DFT results

GGA-PBEsol run on InHgBr [F-43m, no. 216] finished: Hill-averaged shear modulus G_H = 1.56 GPa, E_Hill = 4.56 GPa, elastic stiffness c11 = 28.40 GPa, elastic stiffness c12 = 17.56 GPa, elastic stiffness c44 = 0.44 GPa